LAK gives Ag₅PS₄Cl₂ (No. 38) a CBM effective mass of 0.27 mₑ.